We ran DFT (PBEsol) on TiPt3 (I4/mmm) (remark: without LO-TO splitting) and found that its ω_max(Γ) is 194 cm^-1.

We ran DFT (LDA) on rhombohedral RbScSe2 (rubidium scandium selenide) (R-3m, #166) (remark: without LO-TO splitting) and found that its ω_max(Γ) is 276 cm^-1.

We ran DFT (PBEsol) on orthorhombic ordered Cd0.25Mg0.75Se (Pmm2, #25) (remark: without LO-TO splitting) and found that its ω_max(Γ) is 306 cm^-1.

When orthorhombic ZrTiSi (zirconium titanium silicide) (Ima2, #46) is calculated with PET-MAD-S 1.6 (machine-learned potential) (remark: without LO-TO splitting), the ω_max(Γ) is 363 cm^-1.

When TiSi2C3 (P3m1) is calculated with DFT (PBEsol) (remark: without LO-TO splitting), the ω_max(Γ) is 819 cm^-1.

We ran DFT (PBEsol) on monoclinic ordered In0.75Al0.25Sb0.25As0.75 (Cm, #8) (remark: without LO-TO splitting) and found that its ω_max(Γ) is 341 cm^-1.

When In2AlBP4 (Amm2) is calculated with DFT (r2SCAN) (remark: without LO-TO splitting), the ω_max(Γ) is 585 cm^-1.

When Hf2TaVC4 (Cmmm) is calculated with DFT (PBEsol) (remark: without LO-TO splitting), the ω_max(Γ) is 769 cm^-1.

When trigonal Ga4Al2AsSb5 (P3m1, #156) is calculated with DFT (r2SCAN) (remark: without LO-TO splitting), the ω_max(Γ) is 332 cm^-1.

We ran DFT (r2SCAN) on orthorhombic ordered Ga0.75Al0.25As0.5Sb0.5 (Pmm2, #25) (+1.6% biaxial strain parallel to (100)) (remark: without LO-TO splitting) and found that its ω_max(Γ) is 348 cm^-1.

When trigonal SnTaAsO6 (P312, #149) is calculated with DFT (r2SCAN) (remark: without LO-TO splitting), the ω_max(Γ) is 778 cm^-1.

We ran DFT (PBEsol) on monoclinic TaW2MoP4 (tantalum tungsten molybdenum phosphide) (C2, #5) (remark: without LO-TO splitting) and found that its ω_max(Γ) is 427 cm^-1.

When orthorhombic Sr2SiS4 (Ama2, #40) is calculated with DFT (PBEsol) (remark: without LO-TO splitting), the ω_max(Γ) is 522 cm^-1.

We ran SevenNet-l3i5 (machine-learned potential) on monoclinic intermetallic Mn2W (C2/m, #12) (remark: without LO-TO splitting) and found that its ω_max(Γ) is 325 cm^-1.

When monoclinic ordered In0.5Ga0.5As (Cm, #8) (+1.5% biaxial strain parallel to (001)) is calculated with DFT (PBEsol) (remark: without LO-TO splitting), the ω_max(Γ) is 244 cm^-1.

We ran DFT (r2SCAN) on rhombohedral intermetallic HfNb4 (R-3m, #166) (remark: without LO-TO splitting) and found that its ω_max(Γ) is 174 cm^-1.

When cubic LuSc3N4 (lutetium scandium nitride) (P-43m, #215) is calculated with PET-MAD-S 1.6+D3(BJ) (machine-learned potential) (remark: without LO-TO splitting), the ω_max(Γ) is 604 cm^-1.

When orthorhombic B5N3PAs (Imm2, #44) is calculated with DFT (r2SCAN) (remark: without LO-TO splitting), the ω_max(Γ) is 1039 cm^-1.

We ran DFT (r2SCAN) on rhombohedral Hg2Zn4S5Se (R3m, #160) (remark: without LO-TO splitting) and found that its ω_max(Γ) is 335 cm^-1.

When monoclinic SrMg3SnN4 (strontium magnesium tin nitride) (Cm, #8) (+0.75% biaxial strain parallel to (001)) is calculated with DFT (r2SCAN) (remark: without LO-TO splitting), the ω_max(Γ) is 713 cm^-1.

We ran SevenNet-0 (machine-learned potential) on rhombohedral ordered Hg0.75Zn0.25S0.25Te0.75 (R3m, #160) (+2.4% biaxial strain parallel to (11-20)) (remark: without LO-TO splitting) and found that its ω_max(Γ) is 245 cm^-1.

We ran hybrid DFT (HSE06) on BaPtAu4 (Cmmm) (at 2 GPa) (remark: without LO-TO splitting) and found that its ω_max(Γ) is 175 cm^-1.

We ran optPBE-vdW on B2 rhodium aluminide (biaxially strained by +2% in the (111) plane, cell otherwise fixed) (remark: without LO-TO splitting) and found that its ω_max(Γ) is 262 cm^-1.

We ran DFT (PBEsol) on tetragonal intermetallic YTiMoIr2 (I-4m2, #119) (remark: without LO-TO splitting) and found that its ω_max(Γ) is 294 cm^-1.

We ran hybrid DFT (HSE06) on hexagonal Y2Ni2Te (yttrium nickel telluride) (P-6m2, #187) (+1% biaxial strain parallel to (0001)) (remark: without LO-TO splitting) and found that its ω_max(Γ) is 220 cm^-1.

We ran DFT (r2SCAN) on KNa2PO3S (Cm) (-1.5% biaxial strain in the (001) plane, other dimensions held) (remark: without LO-TO splitting) and found that its ω_max(Γ) is 1061 cm^-1.

We ran SevenNet-0 (machine-learned potential) on tetragonal YGaO2S (P4mm, #99) (remark: without LO-TO splitting) and found that its ω_max(Γ) is 520 cm^-1.

We ran PET-OMat-S (machine-learned potential) on tetragonal intermetallic NbCu3 (P4/nmm, #129) (in the unit cell of NbAu3) (remark: without LO-TO splitting) and found that its ω_max(Γ) is 163 cm^-1.

When tetragonal intermetallic TiAgAl2 (P4/mmm, #123) is calculated with DFT (r2SCAN) (remark: without LO-TO splitting), the ω_max(Γ) is 298 cm^-1.

When hexagonal ordered Sc2In0.5Al0.5 (P-6m2, #187) ([0001], [1-100] shear strain component = +4.5%) is calculated with PET-MAD-S 1.6 (machine-learned potential) (remark: without LO-TO splitting), the ω_max(Γ) is 283 cm^-1.

When rhombohedral intermetallic SrAg2Ga (R-3m, #166) (uniaxial strain ε = -0.8% along [1-100]) is calculated with SevenNet-0 (machine-learned potential) (remark: without LO-TO splitting), the ω_max(Γ) is 136 cm^-1.

We ran DFT (PBEsol) on monoclinic Sr2LaYAg2Se6 (Cm, #8) (in the unit cell of Sr2YLuAg2Se6) (remark: without LO-TO splitting) and found that its ω_max(Γ) is 207 cm^-1.